According to DFT-PBEsol, LaCo₂Ge₂ in I4/mmm, No. 139 has a volume per atom of 16.5 Å^3/atom. According to DFT-HSE06, Cs(H₂S)(SeH) in Cm, No. 8 has a magnetic moment per atom of 0.00 μB/atom.